At the GGA-PBEsol level, the (0001) face of AlInTe3 in R-3 (6.5 Å thick) shows an IP of 5.08 eV.